Calculated properties

tetragonal TaHfScO6 (100) surface in P42nm, film thickness 4.8 Å / LDA / conduction band minimum below the vacuum level 4.06 eV
Ti4VC2N3 in R3m, Sn substituting for Ti (site 1 of 4), 1 in 16 / optB88-vdW / D(E) averaged from about 0.4 eV below to about 0.4 eV above EF 0.404 states/eV per atom
Co2Pd2Ni5 in C2/m / HSE06 / D(E) averaged from about 0.2 eV below to about 0.2 eV above EF 0.363 states/eV per atom / spin polarisation in the vicinity of the Fermi level -44.25 % / maximum local spin moment 2.263 μ_B
tetragonal Al5Ti2 in I4/mmm / OFR2 / D(E) averaged from about 0.4 eV below to about 0.4 eV above EF 0.684 states/eV per atom
rhombohedral AlGa3Zn2O8 in R-3m, Zn(Ga)[0], cell size N_atoms = 28 / LDA / net magnetic moment of the simulation cell (spin only) 1 μ_B / maximum local spin moment 0.147 μ_B
hexagonal Sc6Sb2P in P-62m, V(Sb)[0], cell size N_atoms = 27 / WC (remark: doubtful: the average over energy may be far from the value at the Fermi level itself, and can even change the other way) / D(E) averaged from about 0.4 eV below to about 0.4 eV above EF 1.220 states/eV per atom
trigonal silver aluminium selenide (11-20) surface in P3m1, film thickness 3.7 Å / r²SCAN / conduction band minimum below the vacuum level 3.21 eV
monoclinic WV9 (010) surface in P21/m, film thickness 8.4 Å / PBEsol / γ_surf 2.77 J/m²